First-principles data

| crystal | case | method | remark | isotropic hyperfine coupling a_iso of gallium-69 [MHz] | smallest-magnitude ⁶⁹Ga A-tensor principal value [MHz] | intermediate-magnitude principal value of the ⁶⁹Ga hyperfine tensor [MHz] | principal ⁶⁹Ga HFCC (largest in magnitude) [MHz] |
|---|---|---|---|---|---|---|---|
| amorphous Ga-Zn oxide (Ga:Zn = 1:2) | Ga atom (neighbours O at 1.87, 1.96, 2.00 and 2.21 Å; nearest metal Zn at 2.86 Å; 1.7 Å from the defect) with the most spin in its sphere at an O vacancy (charge +1; the missing O was bonded to 1 Ga and 2 Zn; nearest metals Ga at 1.7 Å, Zn at 1.9 Å, Zn at 2.3 Å, Ga at 3.0 Å and Ga at 3.5 Å) | HSE06 on r2SCAN geometries | not checked against measurements; a learned potential made the glass; this method's Ga and In couplings were 30 to 70% too small in two measured radicals; the isotropic part lacks core polarization; this form is never the stable one in HSE06 | 2104 | 2048 | 2050 | 2213 |
| amorphous multicomponent oxide with In, Ga and Zn cations in a mole ratio of 1:4:1 | Ga atom (neighbours O at 1.85, 1.88, 1.89 and 1.96 Å; nearest metal Ga at 2.93 Å; 5.03 Å from the defect) at an O vacancy holding two H (charge +1; as H2; the missing O was bonded to 3 Ga; nearest metals Ga at 1.9 Å, Ga at 2.4 Å, Ga at 2.8 Å, Ga at 3.0 Å and Ga at 3.2 Å) | LAK on r2SCAN geometries | not checked against measurements; a learned potential made the glass; the isotropic part lacks core polarization; this form is never the stable one in HSE06 | 52.8 | 51.3 | 51.4 | 55.8 |
| amorphous multicomponent oxide with In, Ga and Zn cations in a mole ratio of 1:3:2 | Ga atom (neighbours O at 1.85, 1.88 and 1.89 Å; nearest metal Ga at 2.87 Å; 1.87 Å from the defect) with the most spin in its sphere at an O vacancy holding one H (charge 0; as H on metal; the missing O was bonded to 3 Ga; nearest metals Ga at 1.9 Å, Ga at 1.9 Å, Ga at 2.0 Å, Ga at 3.3 Å and Ga at 3.3 Å) | LAK on r2SCAN geometries | not checked against measurements; a learned potential made the glass; it may ionize in a larger cell; the isotropic part lacks core polarization; this form is never the stable one in HSE06 | 3825 | 3741 | 3743 | 3992 |
| InGaZnO4 quenched into the amorphous state at 3 K ps⁻¹ | Ga atom (neighbours O at 1.79, 1.84 and 1.86 Å; nearest metal Ga at 3.03 Å; 2.0 Å from the defect) at an O vacancy (charge +1; the missing O was bonded to 1 In and 2 Ga; nearest metals Ga at 1.8 Å, Ga at 2.0 Å, In at 2.5 Å, In at 3.2 Å and Ga at 3.7 Å) | LAK on r2SCAN geometries | not checked against measurements; a learned potential made the glass; the isotropic part lacks core polarization; this form is never the stable one in HSE06 | 512 | 469 | 471 | 597 |
| Ga2O3 in the amorphous phase | Ga atom (neighbours O at 1.84, 1.89, 1.90 and 1.90 Å; nearest metal Ga at 3.18 Å; 4.49 Å from the defect) at an O vacancy (charge +1; the missing O was bonded to 4 Ga; nearest metals Ga at 1.8 Å, Ga at 2.2 Å, Ga at 2.2 Å, Ga at 2.3 Å and Ga at 3.4 Å) | DFT-r2SCAN | not checked against measurements; a learned potential made the glass; this method's Ga and In couplings were 30 to 70% too small in two measured radicals; the isotropic part lacks core polarization; this form is never the stable one in HSE06 | 37.8 | 36.1 | 36.7 | 40.6 |
| amorphous ternary oxide containing indium and gallium in a mole ratio of 1 to 2 | Ga atom (neighbours O at 1.88, 1.90, 1.94 and 2.13 Å; nearest metal In at 3.00 Å; 1.93 Å from the defect) at an O vacancy (charge +1; the missing O was bonded to 1 In and 2 Ga; nearest metals Ga at 1.5 Å, Ga at 1.9 Å, In at 2.4 Å, Ga at 3.5 Å and Ga at 3.5 Å) | LAK on r2SCAN geometries | not checked against measurements; a learned potential made the glass; the isotropic part lacks core polarization; this form is never the stable one in HSE06 | 471 | 437 | 438 | 538 |
| amorphous ternary oxide containing gallium and zinc in a mole ratio of 1 to 1 | Ga atom (neighbours O at 1.84, 1.87 and 1.98 Å; nearest metal Ga at 2.86 Å; 1.95 Å from the defect) with the most spin in its sphere at an O vacancy holding one H (charge 0; as H on metal; the missing O was bonded to 2 Ga and 1 Zn; nearest metals Ga at 1.6 Å, Ga at 2.0 Å, Zn at 2.2 Å, Ga at 3.3 Å and Ga at 3.5 Å) | HSE06 on r2SCAN geometries | not checked against measurements; a learned potential made the glass; it may ionize in a larger cell; this method's Ga and In couplings were 30 to 70% too small in two measured radicals; the isotropic part lacks core polarization; this form is never the stable one in HSE06 | 3819 | 3745 | 3746 | 3967 |
| amorphous multicomponent oxide with In, Ga and Zn cations in a mole ratio of 3:2:1 | Ga atom (neighbours O at 1.82, 1.87 and 1.94 Å; nearest metal Zn at 2.80 Å; 2.2 Å from the defect) with the most spin in its sphere at an O vacancy (charge +1; the missing O was bonded to 1 In and 2 Ga; nearest metals In at 2.1 Å, Ga at 2.2 Å, Ga at 2.4 Å, Ga at 3.2 Å and In at 3.8 Å) | LAK on r2SCAN geometries | not checked against measurements; a learned potential made the glass; the isotropic part lacks core polarization; this form is never the stable one in HSE06 | 3286 | 3204 | 3205 | 3449 |
| amorphous multicomponent oxide with In, Ga and Zn cations in a mole ratio of 2:1:2 | Ga atom (neighbours O at 1.83, 1.87, 1.90 and 2.07 Å; nearest metal Zn at 2.88 Å; 1.73 Å from the defect) at an O vacancy (charge +1; the missing O was bonded to 1 In, 1 Ga and 1 Zn; nearest metals Ga at 1.7 Å, Zn at 1.9 Å, In at 2.1 Å, Zn at 3.3 Å and In at 3.4 Å) | LAK on r2SCAN geometries | not checked against measurements; a learned potential made the glass; the isotropic part lacks core polarization; this form is never the stable one in HSE06 | 611 | 578 | 579 | 675 |
| amorphous ternary oxide containing indium and gallium in a mole ratio of 1 to 5 | Ga atom (neighbours O at 1.81, 1.84 and 1.87 Å; nearest metal Ga at 2.80 Å; 1.69 Å from the defect) with the most spin in its sphere at an O vacancy (charge +1; the missing O was bonded to 3 Ga; nearest metals Ga at 1.7 Å, Ga at 1.9 Å, Ga at 2.3 Å, In at 3.5 Å and Ga at 3.7 Å) | HSE06 on r2SCAN geometries | not checked against measurements; a learned potential made the glass; this method's Ga and In couplings were 30 to 70% too small in two measured radicals; the isotropic part lacks core polarization; this form is never the stable one in HSE06 | 1222 | 1152 | 1156 | 1357 |
| amorphous Ga-Zn oxide (Ga:Zn = 5:1) | Ga atom (neighbours O at 1.77, 1.89 and 1.90 Å; nearest metal Ga at 2.51 Å; 2.41 Å from the defect) at an O vacancy holding one H (charge 0; as H on metal; the missing O was bonded to 3 Ga; nearest metals Ga at 1.7 Å, Ga at 1.8 Å, Ga at 2.4 Å, Ga at 3.4 Å and Ga at 3.7 Å) | LAK on r2SCAN geometries | not checked against measurements; a learned potential made the glass; the isotropic part lacks core polarization; this form is never the stable one in HSE06 | 545 | 475 | 482 | 676 |
| amorphous In-Ga-Zn oxide (In:Ga:Zn = 2:2:1) | Ga atom (neighbours O at 1.87, 1.88, 1.88 and 1.88 Å; H at 1.92 Å; nearest metal Zn at 3.02 Å; 1.92 Å from the defect) at interstitial H (charge 0; as H on metal; nearest metals Zn at 1.7 Å, Ga at 1.9 Å, In at 2.9 Å, Ga at 3.1 Å and In at 3.1 Å) | LAK on r2SCAN geometries | a learned potential made the glass; the structure isn't a minimum in HSE06; the isotropic part lacks core polarization; this form is never the stable one in HSE06 | -90.0 | -77.0 | -95.0 | -98.0 |
| amorphous multicomponent oxide with In, Ga and Zn cations in a mole ratio of 1:1:2 | Ga atom (neighbours O at 1.80, 1.81, 1.84 and 1.93 Å; nearest metal Zn at 3.07 Å; 4.36 Å from the defect) at an O vacancy (charge +1; the missing O was bonded to 2 Ga and 1 Zn; nearest metals Ga at 1.7 Å, Ga at 2.2 Å, Ga at 3.1 Å, Zn at 3.3 Å and Zn at 3.4 Å) | DFT-r2SCAN | not checked against measurements; a learned potential made the glass; this method's Ga and In couplings were 30 to 70% too small in two measured radicals; the isotropic part lacks core polarization; this form is never the stable one in HSE06 | 93.0 | 89.0 | 90.0 | 101 |
| amorphous ternary oxide containing gallium and zinc in a mole ratio of 1 to 5 | Ga atom (neighbours O at 1.80, 1.83 and 1.84 Å; nearest metal Zn at 2.88 Å; 1.89 Å from the defect) at an O vacancy (charge +1; the missing O was bonded to 2 Ga and 1 Zn; nearest metals Ga at 1.6 Å, Ga at 1.9 Å, Zn at 2.2 Å, Zn at 3.0 Å and Zn at 3.4 Å) | HSE06 on r2SCAN geometries | not checked against measurements; a learned potential made the glass; the structure isn't a minimum in HSE06; this method's Ga and In couplings were 30 to 70% too small in two measured radicals; the isotropic part lacks core polarization; this form is never the stable one in HSE06 | 258 | 224 | 229 | 322 |
| amorphous ternary oxide containing gallium and zinc in a mole ratio of 2 to 1 | Ga atom (neighbours O at 1.86, 1.89, 1.95, 1.95 and 1.99 Å; nearest metal Ga at 2.81 Å; 4.81 Å from the defect) at an O vacancy (charge +1; the missing O was bonded to 2 Ga and 1 Zn; nearest metals Zn at 1.9 Å, Ga at 2.1 Å, Ga at 2.3 Å, Ga at 3.5 Å and Zn at 3.8 Å) | LAK on r2SCAN geometries | not checked against measurements; a learned potential made the glass; the isotropic part lacks core polarization; this form is never the stable one in HSE06 | 39.6 | 36.9 | 37.2 | 44.8 |
| amorphous multicomponent oxide with In, Ga and Zn cations in a mole ratio of 1:3:6 | Ga atom (neighbours O at 1.81, 1.81 and 1.89 Å; nearest metal Zn at 2.68 Å; 1.83 Å from the defect) with the most spin in its sphere at an O vacancy (charge +1; the missing O was bonded to 2 Ga and 2 Zn; nearest metals Ga at 1.8 Å, Zn at 2.2 Å, Zn at 2.4 Å, Ga at 3.0 Å and Zn at 3.1 Å) | HSE06 on r2SCAN geometries | not checked against measurements; a learned potential made the glass; it may ionize in a larger cell; this method's Ga and In couplings were 30 to 70% too small in two measured radicals; the isotropic part lacks core polarization; this form is never the stable one in HSE06 | 1820 | 1747 | 1752 | 1959 |
| amorphous ternary oxide containing indium and gallium in a mole ratio of 1 to 1 | Ga atom (neighbours O at 1.83, 1.94, 2.04 and 2.10 Å; nearest metal Ga at 2.71 Å; 1.73 Å from the defect) with the most spin in its sphere at an O vacancy (charge +1; the missing O was bonded to 1 In and 2 Ga; nearest metals Ga at 1.7 Å, Ga at 1.7 Å, In at 2.6 Å, In at 3.6 Å and In at 3.9 Å) | DFT-r2SCAN | not checked against measurements; a learned potential made the glass; this method's Ga and In couplings were 30 to 70% too small in two measured radicals; the isotropic part lacks core polarization; this form is never the stable one in HSE06 | 1327 | 1270 | 1272 | 1438 |
| amorphous In-Ga-Zn oxide (In:Ga:Zn = 3:1:1) | Ga atom (neighbours O at 1.83, 1.84 and 1.88 Å; nearest metal Ga at 3.16 Å; 1.89 Å from the defect) with the most spin in its sphere at an O vacancy (charge +1; the missing O was bonded to 2 In, 1 Ga and 1 Zn; nearest metals Ga at 1.9 Å, In at 2.4 Å, In at 2.5 Å, Zn at 2.5 Å and In at 3.6 Å) | DFT-r2SCAN | not checked against measurements; a learned potential made the glass; it may ionize in a larger cell; this method's Ga and In couplings were 30 to 70% too small in two measured radicals; the isotropic part lacks core polarization; this form is never the stable one in HSE06 | 1489 | 1441 | 1444 | 1581 |